| crystal | symmetry | system | functional | remark | result |
|---|---|---|---|---|---|
| BN | F-43m | N on B's site, charge +1, spin 1/2, about C3v symmetry, nucleus: N with 3 B at 1.51 Å, with the most spin | PBEsol on HSE06 geometries | - | ¹⁴N isotropic hyperfine coupling constant 60.4 MHz; axial part b of the ¹⁴N hyperfine interaction (A∥ = a_iso + 2b) 28.1 MHz; CQ(¹⁴N) 0.89 MHz; Voronoi atomic spin population ρ 0.496 electrons |
| thermal ALD of Ni on Ni(111) using Ni(acac)2 and O3 | - | doses: 10 Pa for 2 s then 100 Pa for 10 s, with 5 s purges, acac: acetylacetonate | a mean-field microkinetic model on r2SCAN+rVV10//rev-vdW-DF2 (worse than guessing on published processes) | this model missed its lab check; the growth of metal is probably false, as such processes give oxides; the model has no sink for the precursor's carbon, so any that stays limits growth; no sign that the precursor is stable; saturation is unsure, as dense layers rebuild the surface | upper temperature limit of the ALD window (scanned from 50 to 400 °C) 400 °C |
| HfO2 | Pca21 | Si on Hf's site next to Y on Hf's site, charge 0, spin 1/2, about C1 symmetry, nucleus: Hf with 7 O at 1.99 to 2.24 Å, 1.99 Å from the atom with the most spin | HSE06 hybrid DFT | a lower, rearranged state exists; the electron may be partly the host's own | Voronoi atomic spin population ρ -0.015 electrons; PAW-sphere s spin population of the atom -0.001 electrons; l = 1 component of the spin population in the atom's PAW sphere -0.001 electrons; d-orbital spin population in the atom's PAW sphere -0.014 electrons |
| polar orthorhombic (Pca21) HfO2 with Tm on 6.25% of the cation sites and compensating vacancies on 1.56% of the O sites | - | zero external stress, single Hf30Tm2O63 SQS cell, concerted ferroelectric switching via tetragonal geometry | r2SCAN meta-GGA | the same calculation in r2SCAN+rVV10 missed its lab check; the tetragonal structure is distorted; real films switch at far lower fields | Ec,int from the path's maximum slope, forward direction 16.7 MV/cm; intrinsic coercive field from the maximum slope of the switching path, backward 16.0 MV/cm |
| Br-terminated Si(100)-(2×1) (one Br per dimer atom) | - | Al atom (in CH3AlCl; bonded to C and Cl, and to Br of the surface) of reacted AlMe2Cl (split into CH3AlBrCl (with Br from the slab, with no bond to the surface) and CH3 (on Si)), coverage = 0.85/nm2 | r2SCAN+rVV10 | other products may be lower | bonded Al–C distance 1.93 Å; bonded Al–Cl distance 2.11 Å; d(Al–Br_surf) 2.26 Å; height above the topmost non-hydrogen atom of the adsorbate-free surface 2.6 Å |
| amorphous InGaO_x (In/Ga = 1/2) | - | O atom (neighbours Ga at 1.82 Å (which has 4 O), Ga at 1.84 Å (4 O); 3.78 Å from the defect) at an O vacancy (charge 0; the missing O was bonded to 2 In and 1 Ga; nearest metals In at 1.6 Å, Ga at 1.8 Å, In at 2.7 Å, Ga at 3.0 Å and Ga at 3.3 Å) | HSE06 on r2SCAN geometries | such values missed their lab check; a learned potential made the glass | C_Q(¹⁷O) 4.33 MHz; asymmetry parameter η of the electric field gradient tensor 0.87 |
| TiSi2 | No. 70 | Cd diffusion via vacancies, substitutional on the Si site, paired with V_Si, lattice parameters a < b < c | RPBE on r2SCAN geometries | the same calculation in r2SCAN missed its lab check | Ea for diffusion at constant cv 0.45 eV |
| intralayer N interstitial in free-standing monolayer InSe | - | - | HSE06 hybrid DFT | such values missed their lab check | (0/1+) CTL above the VBM 0.49 eV; (0/1+) CTL below the CBM 1.78 eV; (+1/0) charge transition level relative to the vacuum level -5.95 eV; (1-/0) CTL above the VBM 1.31 eV; (1-/0) CTL below the CBM 0.96 eV; (0/-1) charge transition level relative to the vacuum level -5.12 eV |
| a Si dangling bond (backed by two C and one O) near the interface of SiO2 on 3C-SiC(001) | - | 0.8 Å into the 3C-SiC from interface 1 | HSE06 hybrid DFT | one site in one model; this method missed its lab check | Fermi contact coupling of 29Si at the atom carrying the most spin, charge state 0 -688.4 MHz |
| gas-phase protolysis Ti(CH3)2Cp2 + HI → Ti(CH3)2CpI + CpH | - | - | ωB97X-D3(BJ) | - | entropy of the singlet transition state for step 1 of 2 relative to the separated reactants at 298 K and 1 bar -143.5 J/(mol K); ZPE contribution to ΔH‡ referenced to infinitely separated reactants (singlet channel, step 1 of 2) 1.8 kJ/mol |
| CH2NH surface species on a NiAl(100) slab with aluminum termination | - | - | rev-vdW-DF2 | this method missed its lab check | adsorption energy E_ads (negative = bound) -2.84 eV; formation energy w.r.t. CH4(g) + NH3(g) + H2(g) -0.43 eV |
| 4H-SiC | - | N dopant on a C site next to a Mg dopant on a Si site, 4H host, C-sublattice h site and Si-sublattice k site, 0 charge state, spin-1/2, near-C1 symmetry | PBEsol on HSE06 geometries | - | sum of C atomic spin populations 0.88 electrons; sum of Mg atomic spin populations 0.04 electrons; sum of N atomic spin populations 0.01 electrons; sum of Si atomic spin populations 0.07 electrons |
| missing O atom with N added, near the boundary of amorphous Hf0.5Zr0.5O2 on amorphous SiO2 | - | a-Hf0.5Zr0.5O2 side of interface 1, d = 1.2 Å | HISS | one site in one model; a metastable level in HSE06; the same calculation in HSE06 missed its lab check | thermodynamic charge-state transition energy (0/-1) measured from the valence band top of amorphous Hf0.5Zr0.5O2 2.66 eV |
| vapor-phase protolysis MoO2I2 + (CH3)2NNH2 -> MoO2(CH3N(CH3)NH)I + HI | - | - | transition-state theory with Eckart tunneling on ωB97M-V//ωB97X-D3(BJ) | this method missed its lab check on rates | log10 of the reaction efficiency k/k_coll at 100 °C in the high-pressure limit -7.4; log10 of the reaction efficiency k/k_coll at 200 °C in the high-pressure limit -7.3; log10 of the reaction efficiency k/k_coll at 300 °C in the high-pressure limit -7.2; log10 of the reaction efficiency k/k_coll at 400 °C in the high-pressure limit -7.1 |
| pristine NiSi(010) in the Pnma setting with b as the smallest lattice parameter | - | Cl atom (bonded to Si and Ni of the surface) of reacted NbCl5 (split into Cl3Nb (on Ni and Si), Cl (on Si) and Cl (on Ni and Si)), coverage = 0.89/nm2 | r2SCAN on r2SCAN+rVV10 geometries | the thin slab distorts; the surface is metastable, as it has a lower form; other products may be lower | ground-state QTAIM charge of Cl -0.68 e; Cl Bader charge (core-hole state, incl. hole charge) -0.07 e; change in adsorbate Bader electron population from the ground state to the core-hole state (overestimates electron transfer) 0.49 |
| bare monoclinic ZrO2(001) | - | etch step Br2(g) → Br (on 1 O) + Br (on 2 Zr), with the surface's O-Zr and Zr-O formed, and O-Zr and Zr-O parted (Br2 breaking its Br-Br bond), 1.07 nm² cell | r2SCAN+rVV10 | the surface is metastable, as it has a lower form | zero-point energy correction to the reaction energy, from separated reactants to product 0.03 eV |
| gas-phase abstraction from Ga(C2H5)3 by CH3 to form Ga(CH3CH)(C2H5)2 and CH4 | - | - | PBE0-D3(BJ)//ωB97X-D3(BJ) | the same calculation in ωB97M-V missed its lab check on activation energies | ΔH‡ (298 K, doublet path, vs. separated reactants) 22.3 kJ/mol |
| wurtzite AlN | - | Zn dopant on an Al site next to a Ga dopant on an Al site, charge +1, spin 1, about Cs symmetry, nucleus: Al with 4 N at 1.87 to 1.90 Å, 3.75 Å from the atom with the most spin, mean of 2 alike | DD-PBE0 on HSE06 geometries | - | ²⁷Al CQ 3.85 MHz; Voronoi atomic spin population ρ -0.001 electrons |
| In-Ga-Zn oxide (amorphous, 1:4:1 metal atomic ratio) | - | O atom (bonded to 2 Ga and 2 Zn; 2.75 Å from the defect) at an O vacancy holding one H (charge -1; as H on metal; the missing O was bonded to 1 In, 2 Ga and 1 Zn; nearest metals Zn at 2.1 Å, In at 2.2 Å, Ga at 2.2 Å, Ga at 2.8 Å and Zn at 3.1 Å) | LAK on r2SCAN geometries | such values missed their lab check; a learned potential made the glass; it may ionize in a larger cell; metals trap two of the electrons, and in HSE06 such forms are almost never as stable as charge +1 | C_Q(¹⁷O) 3.79 MHz |
| In-Ga-Zn oxide (amorphous, 2:1:2 metal atomic ratio) | - | undefected | HSE06 ΔSCF on r2SCAN geometries | such values missed their lab check; a learned potential made the glass | Δ⟨BE(O 1s) − BE(In 3d)⟩ vs crystalline In2O3, max over 7 quenched samples 0.12 eV; 1σ variation of the shift in mean ΔBE(O 1s − In 3d) across 7 quenched models 0.06 eV; change in the mean O 1s − Zn 2p binding-energy difference relative to crystalline ZnO, mean over 7 quenched samples -0.36 eV; lowest value over 7 quenched samples of the change in the mean O 1s less Zn 2p binding-energy difference relative to crystalline ZnO -0.46 eV; Δ⟨BE(O 1s) − BE(Zn 2p)⟩ vs crystalline ZnO, max over 7 quenched samples -0.28 eV; 1σ variation of the shift in mean ΔBE(O 1s − Zn 2p) across 7 quenched models 0.06 eV |
| gaseous W(CO)5(OH2) | - | name: aquapentacarbonyltungsten | G0W0@ωB97X-D3(BJ)//ωB97X-D3(BJ) | not checked against measurements | IE of occupied level 13, numbered from the top with degenerate levels merged 20.8 eV; IE of occupied level 14, numbered from the top with degenerate levels merged 33.3 eV; IE of occupied level 15, numbered from the top with degenerate levels merged 34.2 eV |
| aqueous species Ti(C2H6O7P2)(H2O)4⁺ | - | octahedral, doublet, ligand bound by 2 phosphoryl O, protonated at alcohol O and phosphoryl O ×2; ligand, in any protonation state: 1-hydroxyethane-1,1-diphosphonate | ωB97M-V/SMD//B3LYP-D4 with 12 explicit outer waters | - | total outer-water charge (IAO) 0.48 e |
| reaction Rh(hfac)(CO)2* → Rh(hfac)(CO)* + CO* on Rh(100) | - | hfac: hexafluoroacetylacetonate | r2SCAN+rVV10//rev-vdW-DF2 | this method puts whole depositions too far uphill | ΔE_rxn (species adsorbed separately) -0.05 eV |
| In-Ga-Zn oxide (amorphous, 5:1:6 metal atomic ratio) | - | In atom (neighbours O at 2.04, 2.04, 2.06 and 2.06 Å; nearest metal Ga at 3.16 Å; 2.24 Å from the defect) at an O vacancy (charge +2; the missing O was bonded to 2 In and 2 Zn; nearest metals Zn at 2.2 Å, In at 2.2 Å, Zn at 2.6 Å, In at 2.6 Å and Ga at 3.3 Å) | LAK on r2SCAN geometries | such values missed their lab check, which had only other elements; a learned potential made the glass | ¹¹⁵In quadrupole coupling C_Q (eQV_zz/h) -73 MHz; asymmetry parameter η of the electric field gradient tensor 0.28 |
| reactant complex of the gas-phase ligand exchange Ti(N(CH3)2)4 + SiH2Cl2 → TiH(N(CH3)2)3 + SiHCl2N(CH3)2 | - | singlet state | PBE0-D3(BJ)//ωB97X-D3(BJ) | not checked against measurements | enthalpy at 298 K with respect to the infinitely separated reactants -61.0 kJ/mol |
| Ca adatom on a free-standing InSe monolayer containing a single top-layer Se vacancy | - | - | rev-vdW-DF2 on r2SCAN+rVV10 geometries | the same calculation in r2SCAN+rVV10 missed its lab check; a lower state that displaces an atom of the sheet isn't counted | E_bind at the most favourable binding site, free-atom reference, positive when bound 2.97 eV; relative energy of the deepest site (zero: adatom on pristine sheet) -1.33 eV |
| In-Ga-Zn oxide (amorphous, 1:1:2 metal atomic ratio) | - | O atom (bonded to 1 In, 1 Ga and 2 Zn at 1.86 to 2.32 Å), sample 7, generated by quenching, no defect introduced | r2SCAN meta-GGA | such values missed their lab check; a learned potential made the glass | C_Q(¹⁷O) -2.14 MHz; asymmetry parameter η of the electric field gradient tensor 0.89 |
| substitution step from [Te(HO2)(OH)3(H2O)] + H2O2 to [Te(HO2)2(OH)2(H2O)] + H2O in water | - | ligand, in any protonation state: peroxide | r2SCAN-D4/SMD//B3LYP-D4 with 12 explicit outer waters | not checked against measurements, and ωB97M-V/SMD's mean absolute error on binding constants is 2.5 log units | log Keq at 25 °C 1.7 |
| product-side complex on the gas-phase ligand-exchange pathway from HfF4 + SiH2I2 to HfF3I + SiH2FI | - | singlet state | ωB97X-D3(BJ) | - | separation of the silicon and fluorine atoms between which the reaction forms a bond 1.65 Å; Mayer bond order (MBO) of the Si–F bond created during the reaction 0.88 |
| NbC | Fm-3m | Zn migration by the vacancy mechanism, on C's site, paired with a vacancy of C | r2SCAN meta-GGA | - | QB(Zn, TS) from Bader charge analysis -0.53 e; local magnetic moment on Zn in the transition state 0 μ_B; defect relaxation volume in the saddle-point configuration 14.5 Å^3; minimum Zn-C distance at the transition state 2.03 Å; minimum Zn-Nb distance at the transition state 2.43 Å |
| gas-phase abstraction Pt(MeCp)(CH3)3 + Br → Pt(cyclo[C(CH2)CHCHCHCH])(CH3)3 + HBr | - | - | r2SCAN-D4//ωB97X-D3(BJ) | the same calculation in ωB97M-V missed its lab check on transition metals' reaction enthalpies | ΔHr(T = 298 K) -4.2 kJ/mol |
| β-Si3N4(0001) with 6.0 F and 6.0 NH per nm² | - | etch step (*N)2(*NH)SiF + CH3F(g) → (*N)2SiF2 + *NH(CH3) (CH3F breaking the Si-N back bond (to *NH)), 1.50 nm² cell | r2SCAN+rVV10 | not checked against measurements; the path runs on past a lower adduct | reaction energy ΔEr (product relative to isolated reactants) 1.95 eV |